First-principles data

1. free-standing 2H-MoTe₂ monolayer with an adsorbed Au atom: rev-vdW-DF2 (remark: such values missed their lab check) transition level above valence band (+1/0) 0.04 eV, transition level below conduction band (+1/0) 1.07 eV, transition level relative to the vacuum level (+1/0) -5.04 eV, transition level above valence band (0/-1) 0.86 eV, transition level below conduction band (0/-1) 0.25 eV, transition level relative to the vacuum level (0/-1) -4.22 eV
2. SiMe3(NHSiMe3) adsorbed on a free monolayer of MoS2, with one top S in 16 missing, molecular adsorbate, areal density 0.72 nm⁻²: HSE06-D3//r²SCAN+rVV10 (remark: not checked against measurements) adsorption energy (negative if bound) -0.95 eV
3. organosilicate glass (SiCOH) with one methyl group to each Si (modelled as Si22C22O33H66), one Xe atom, at one cell's bottleneck, centred 1.77 Å from the nearest atom of the undisturbed glass, closest contact Xe to H 2.82 Å, at the transition state: r²SCAN+rVV10 (remark: the glass is a bond-switching model) harmonic wavenumber of the guest with the glass held still (highest mode) 70 cm-1, harmonic wavenumber of the guest with the glass held still (2nd highest mode) 50 cm-1
4. amorphous In-Ga-Zn-O (In:Ga:Zn = 2:1:3), O atom (bonded to 2 In, 1 Ga and 1 Zn; 3.73 Å from the defect) at interstitial H (charge -1; as a hydroxyl; nearest metals Zn at 2.5 Å, Zn at 2.6 Å, In at 2.7 Å, In at 2.9 Å and Zn at 2.9 Å): r2SCAN meta-GGA (remark: not checked against measurements; a learned potential made the glass; it may ionize in a larger cell; metals trap two of the electrons, and in HSE06 such forms are almost never as stable as charge +1; without the cell's charged background, about 0.2 eV higher per unit of positive charge; with the core hole its sign may differ) initial-state O 1s binding-energy shift (relative to its element's mean in the defect-free film) 0.25 eV, initial-state O 1s binding-energy shift (relative to the same atom without the defect) -0.23 eV